orthorhombic ZnSiN2 (Pna21) (start: r²SCAN) was studied in G0W0 from r2SCAN, where its lowest direct QP gap from one-shot GW starting from r2SCAN equals 5.55 eV and its offset of the smallest direct gap above the band gap in G0W0 starting from r2SCAN equals 0.35 eV.